Simulation summary

B2NP (P-4m2), -0.5% uniaxial strain along [001]
functional: GGA-PBEsol
modulus of rigidity (Hill average): 215.5 GPa
modulus of elasticity (Hill average): 494.7 GPa
elastic constant C11: 516.1 GPa
elastic constant C12: 41.52 GPa
elastic constant C13: 122.9 GPa

alpha-magnesium metal
functional: GGA-PBEsol
Γ-point frequency of the computational cell's topmost phonon branch: 257.2 1/cm